{"compound": "cyclo[C(CHCH3)CHCHCHCH] adsorbed on Ir(211)", "method": "detailed balance with unit sticking on optB88-vdW//rev-vdW-DF2", "remark": "the same calculation in rev-vdW-DF2 missed its lab check on binding energies", "log₁₀ of the desorption rate coefficient in s⁻¹ at 200 °C": -20.6, "log₁₀ of the desorption rate coefficient in s⁻¹ at 300 °C": -13.6, "log₁₀ of the desorption rate coefficient in s⁻¹ at 400 °C": -8.8}